- isolated neutral B–Fe atom pair, pair energy minus the sum of the isolated-atom energies, lowest state found: scalar-relativistic ωB97M-V (remark: not checked against measurements) interaction energy at a separation of 1.4 Å -0.399 eV, interaction energy at a separation of 1.5 Å -1.218 eV
- amorphous SiO$_2$ with 4.1 OH per 100 Å² of surface, reaction O-H* + HfI4 → O-HfI3* + HI at a full inhibitor layer of butylphosphonic acid (bound by BuPO3H2 + OH* → PC4H10O3* + H2O; 3.4 per nm²), less one molecule per cell,, 1.45 nm² periodic slab, gas held at 10 Pa: transition-state theory on ωB97M-V//r2SCAN+rVV10 (remark: not checked against measurements; an unconfirmed saddle; one patch of a glass that a learned potential made; the slab has a lower form; with estimated vibrations) lg(k/s⁻¹) for the reaction starting from the adsorbed state, 250 °C -2.3
- polar orthorhombic (Pca21) HfO2 with Y on 6.25% of the cation sites and compensating vacancies on 1.56% of the O sites, (111) film at +1% biaxial strain, one quasi-random Hf30Y2O63 cell: HSE06 on r2SCAN+rVV10 geometries (remark: not checked against measurements) calculated band gap (counting any defect levels) 4.98 eV
- gas-phase dissociative ionization e⁻ + HfCp(NMe2)3 → Hf(NMe2)3⁺ + Cp + 2 e⁻: PBE0-D3(BJ)//ωB97X-D3(BJ) (remark: not checked against measurements) thermochemical onset at 0 K 9.46 eV
- amorphous In-Ga mixed oxide with a molar In-to-Ga ratio of 1:1, O atom (neighbours Ga at 1.83 Å (which has 4 O), In at 2.15 Å (6 O), In at 2.17 Å (6 O)), sample 3, generated by quenching, no defect introduced, smeared by 1 eV, energy axis anchored to the peak position measured for ZnO: r2SCAN with a full core hole (remark: not checked against measurements; a learned potential made the glass) X-ray absorption cross-section σ at O K-edge peak 1 of 2 1.17 Mb, X-ray absorption cross-section σ at the 2nd of 2 O K-edge peaks 0.49 Mb
- intermetallic BaCd (space group #221), cell and coordinates from the r²SCAN meta-GGA: hybrid DFT (HSE06) average Fermi velocity 7.51 ×10⁵ m/s
- polar o-ZrO$_2$ co-doped on the cation sublattice with Y (6.25%) and Nb (6.25%), biaxially strained (-2%) (001) film, one Zr$_{28}$Y$_2$Nb$_2$O$_{64}$ special quasi-random supercell, monodomain state, direction 1 the long axis and direction 3 the polar axis, with P measured from fluorite: DFT (PBEsol) (remark: not checked against measurements) C$_{44}$ 81 GPa, C$_{55}$ 91 GPa, C$_{66}$ 135 GPa
- Ni2Si (space group Pnma), free-standing 0.48 nm diameter [001] nanowire, 12 atoms per repeat, as Ni8Si4, 300 K, current along the wire: PBEsol on rescaled r2SCAN geometries (remark: not checked against measurements; functionals differ widely on its moments; its moments gain little, and may vanish with more k-points) ballistic Landauer conductance 2.16 G₀, Sharvin conductance per unit cross section G$_{Sh}$/A 0.919 ×10¹⁵ S/m², (G$_{bal}$/A)/(G$_{bal}$/A)_bulk 1.50, conductivity relative to bulk at the same constant relaxation time 1.24
- F_N in the TiN(001)/a-HfO$_2$/TiN(001) stack with 5.2 excess O per nm², electrode surface layer at interface 1, local coordination 1×Hf + 5×Ti, areal concentration 8.6×10¹³ cm⁻²: LAK (remark: one site in one model; includes another atom's leaving its site; includes a wider rearrangement of the stack; not checked against measurements) E^f at E$_F$ of the metal electrode, vs. F$_2$ and N$_2$ molecules -3.52 eV
- gas-phase reaction Al2(CH3CH2CH2CH2)2(CH3)4 → 2 Al(CH3CH2CH2CH2)(CH3)2: optB88-vdW//PBE0-D3(BJ) (remark: not checked against measurements) enthalpy of dissociation at 298 K 78.6 kJ mol⁻¹
- gaseous NiCl, name: nickel monochloride: binary-encounter-Bethe (BEB) theory on Hartree-Fock orbitals with an ωB97M-V threshold (remark: not checked against measurements; its ionization threshold is unsure; Hartree-Fock's electronic state may differ from DFT's; an electronic state is unsure) total cross section for ionization by electron impact at 70 eV 7.44 Å², total cross section for ionization by electron impact at 100 eV 7.34 Å², total cross section for ionization by electron impact at 200 eV 6.20 Å², total cross section for ionization by electron impact at 500 eV 3.98 Å², total cross section for ionization by electron impact at 1000 eV 2.54 Å²
- bilayer of PtSSe (S-Pt-Se from the bottom) on H-MoTe2 in AbA AbC stacking, bottom-up stacking notation, uppercase anions, strained into a commensurate 1×1 cell: HSE06-D3(BJ) on r2SCAN+rVV10 geometries (remark: not checked against measurements) potential step ΔV (upper minus lower vacuum) 689.4 mV
- solid Zr(C7H7)(C5H5) (C7H7 has SMILES C1=CC=C[CH-]C=C1), molecular crystal, orthorhombic, sp. gr. Pnma, 4 f.u. per unit cell: rev-vdW-DF2 (remark: this method missed its lab check on differences between like compounds; melting and decomposition are ignored; this method overstates metal-organics' vapor pressures, on average over tenfold; a very soft mode may overstate the entropy and pressure; this functional's sublimation energies depend on the pseudopotentials) log₁₀(P$_{sat}$/Pa) at 25 °C -2.6, log₁₀(P$_{sat}$/Pa) at 75 °C 0.0, log₁₀(P$_{sat}$/Pa) at 125 °C 1.8, log₁₀(P$_{sat}$/Pa) at 175 °C 3.3, solid–vapour equilibrium temperature at 1 Torr 407 K
- third activated complex of the reaction in which HCl splits the germanium–oxygen bond of Ge(OH)$_3$-OGe(OH)$_3$ (a cluster mimicking GeO$_2$) in aqueous solution, 3 further explicit waters, etchant at 1 mol/L, its parts already together, associative path; at this point: Ge-O breaks: B3LYP-D4/C-PCM length of the Ge–O bond to the leaving group 2.361 Å, imaginary frequency magnitude 79 cm-1
- the reaction CHCHCCO* → C2H2* + CCO* on Cu(111): r2SCAN+rVV10//rev-vdW-DF2 (remark: not checked against measurements) reaction energy with each species adsorbed separately 0.02 eV
- columnar-ordered La-substituted wurtzite AlN (La on 25% of cation sites, filled columns parallel to the c axis), Al$_{36}$La$_{12}$N$_{48}$ supercell, zero stress, monodomain: r2SCAN+rVV10 piezoelectric tensor component e33 at fixed internal coordinates -0.61 C m⁻², internal-strain contribution to the piezoelectric constant e33 1.40 C m⁻², C33 at fixed internal atomic coordinates 396 GPa